HSE06+D3 predicts that Mo2SbAs3Te4 (P3m1, no. 156) has a ΔE_f of -0.13 eV/atom. HSEsol predicts that monoclinic silver orthovanadate has a ΔE_f of -1.15 eV/atom. r²SCAN+rVV10 predicts that LiMg2(OH)2F3 (P3m1, no. 156) has a ΔE_f of -2.68 eV/atom. r²SCAN+rVV10 gives Zn2Be8PoTe9 (Pm, no. 6) a ΔE_f of -0.42 eV/atom. r2SCAN meta-GGA gives monoclinic Ga2S3 (Cc) a ΔE_f of -0.81 eV/atom. Experiment gives it a formation enthalpy of -122.8 kcal/mol (298 K). r2SCAN meta-GGA predicts that LiBiMg7Sn3O16 (P1, no. 1) has a ΔE_f of -2.33 eV/atom. r2SCAN meta-GGA gives Sr2Pt8As (Amm2, no. 38) a ΔE_f of -0.71 eV/atom. HSE06 hybrid DFT predicts that germanium dioxide (GeO2) (Pbca, no. 61) has a ΔE_f of -1.64 eV/atom. In the lab, GeO2 (phase not stated) shows a formation enthalpy of -1.86 eV/atom (298 K). r2SCAN meta-GGA gives PrPt (Pnma, no. 62) a ΔE_f of -1.21 eV/atom. In the lab, PrPt (Cmcm) shows a formation enthalpy of -206.9 kJ/mol (298 K, high temperature calorimetry). r²SCAN+rVV10 gives K2BiInS4 (P2/c) a ΔE_f of -1.04 eV/atom. r2SCAN meta-GGA gives ZnSi2N2 (P-3m1) a ΔE_f of -0.47 eV/atom. r²SCAN+rVV10 predicts that SiBCP (Pmn21, no. 31) has a ΔE_f of -0.33 eV/atom. r2SCAN meta-GGA predicts that CoNi5 (P-6m2, no. 187) has a ΔE_f of 0.03 eV/atom. r²SCAN+rVV10 gives MgGa2SiN4 (I-42m, no. 121) a ΔE_f of -1.03 eV/atom. r²SCAN+rVV10 gives KNaCdTe2 (Cmc21, no. 36) a ΔE_f of -0.99 eV/atom. r²SCAN+U predicts that FeAlO3 (C2/m, no. 12) has a ΔE_f of -2.50 eV/atom. HSE06+D3 gives Cs6Sb2Se7 (P-1, no. 2) a ΔE_f of -1.06 eV/atom. r²SCAN+U gives WSiO5 (P4/n, no. 85) a ΔE_f of -2.57 eV/atom. r2SCAN meta-GGA predicts that Sr8O7(O2) (R-3m, no. 166) has a ΔE_f of -2.75 eV/atom. DFT (PBEsol) predicts that Y3Sb (P42/n) has a ΔE_f of -0.66 eV/atom. r2SCAN meta-GGA predicts that Zn47Cr15Zr2N64 (Cm, no. 8) has a ΔE_f of -0.31 eV/atom. r²SCAN+U gives PbLa7Cu16O32 (P1, no. 1) a ΔE_f of -1.75 eV/atom. r2SCAN meta-GGA gives Ba3Tb4O9 (R32, no. 155) a ΔE_f of -3.45 eV/atom. r2SCAN meta-GGA gives RhPt2Cu (P4/mmm, no. 123) a ΔE_f of -0.10 eV/atom.